[r²SCAN on r²SCAN+rVV10 geometries] amorphous TiO2, reaction Ti-O + H2S → Ti-SH + H-O of one molecule with one Ti-O bond, at one 1.88 Å bond picked for a low transition state, with the attacked Ti bonded to 6 O, and the leaving O to 3 Ti at angles of 94° and 131° to the bond (remark: barely checked against measurements; a learned potential made the glass; other bonds change too; probably about 0.2 eV too low, to judge by coupled cluster on molecules; the search is unsure in glasses with a metal; the attacked bond doesn't fully break; includes a lasting rearrangement of the glass; a higher saddle may lie on the way): TS energy (relative to the isolated molecule and bare glass) = 1.23 eV
[r²SCAN] ordered Hf0.5Zr0.5O2 (Pc), Si_Hf-F_O complex, polar orthorhombic phase, Hf and Zr in alternate (001) planes, charge +1, at a 3-fold site of O, C1 symmetry, local vibrational mode: the 2nd highest of 3, mainly a stretch of O-Si (remark: its lab check passed, but had no case like this): ²⁸Si→³⁰Si isotope shift of the harmonic frequency for the defect's Si atom = -11.5 cm^-1, ¹⁶O → ¹⁸O isotope shift of the harmonic frequency for an O atom 1.63 Å from the defect Si atom = -21.4 cm^-1